Simulation summary

NaLaS2 [R-3m, no. 166] / HSE06 / computed minimum direct band gap: 3.82 eV
CaCd3Ge4P8 [P-4, no. 81] / r2SCAN, Reuss's bound at 300 K / r2SCAN Reuss-averaged bulk modulus at room temperature: 66.4 GPa